Calculated properties

Cu diffusion along the coincidence interface of Ru(0001) with β-Si3N4(0001), matched at 25:3 surface cells, rotated by 30°, Si3N4 strained by 2.6% and 2.6% by DFT (PBEsol) (remark: the same calculation in r2SCAN missed its lab check; an idealized interface) => energy of the substitutional Cu above the most stable state of Cu there 0.00 eV, energy of the pair of substitutional Cu and a vacancy on Ru sites above the most stable state of Cu there 1.13 eV, energy of the Cu interstitial or interstitialcy above the most stable state of Cu there 0.91 eV